DFT results

bare Cu(111) surface versus the β-Si3N4(0001) surface with 6.0 OH per nm² and 6.0 NH per nm², initial uptake of trichloro(cyclopentadienyl)hafnium with no inhibitor, gas-phase precursor at a pressure of 10 Pa
functional: transition-state theory on r2SCAN+rVV10 (no better than guessing on published processes)
remark: this method missed its lab check on sticking probabilities; first steps on ideal surfaces, not a film's selectivity; the limits are for a further step that takes 1 s or no time; the slab has a lower form; this approach missed its lab check on selectivity
lower-bound log₁₀ uptake-rate ratio, Cu(111)/hydroxylated Si3N4, at 150 °C: 1.7
lower-bound log₁₀ uptake-rate ratio, Cu(111)/hydroxylated Si3N4, at 250 °C: -0.9
lower-bound log₁₀ uptake-rate ratio, Cu(111)/hydroxylated Si3N4, at 350 °C: -2.7
log₁₀ of uptake rate on Cu(111) over hydroxylated Si3N4 (upper limit, 150 °C): 4.6
log₁₀ of uptake rate on Cu(111) over hydroxylated Si3N4 (upper limit, 250 °C): 4.8
log₁₀ of uptake rate on Cu(111) over hydroxylated Si3N4 (upper limit, 350 °C): 4.9